With PBEsol, we obtain for CdMg2SeTe2 (space group C222) (remark: without LO-TO splitting) a highest optical phonon frequency at Γ of 296 1/cm.
Calculations on TaNbAs2P2 (space group P-1) with r²SCAN yield a maximum phonon frequency at Γ (simulation cell) of 373.4 1/cm and an alloy formation enthalpy from the C2/m parent compounds NbAsP and TaAsP of -0.515 meV/atom.